Computed values

ScFe10Si2 (Immm) by r2SCAN => average energy of a set of vacancies 1.94 eV
ZrNiZn4 (Pmma) by r2SCAN => average energy of a set of vacancies 0.60 eV
Lu2NiAg (P4/mmm) by r2SCAN => average energy of a set of vacancies 1.11 eV
YIn5 (Cmmm) by r2SCAN => average energy of a set of vacancies 0.12 eV
Nb3Ge2 (P4/mbm) by PBEsol => average energy of a set of vacancies 1.36 eV
VNi4Ge (C2/m) by r2SCAN => average energy of a set of vacancies 1.15 eV
ZrNi2Si3 (I4/mmm) by PBEsol => average energy of a set of vacancies 1.98 eV
Hf3Nb2Al3 (P6_3/mcm) by PBEsol => average energy of a set of vacancies 2.76 eV
Fe5Ga (Cmmm) by r2SCAN => average energy of a set of vacancies 0.98 eV
FeSb3 (Im-3) by r2SCAN => average energy of a set of vacancies 1.93 eV
Ti3Mo2Si3 (Amm2) by r2SCAN => average energy of a set of vacancies 2.32 eV
L12 HfAl3 (Pm-3m) by r2SCAN => average energy of a set of vacancies 0.65 eV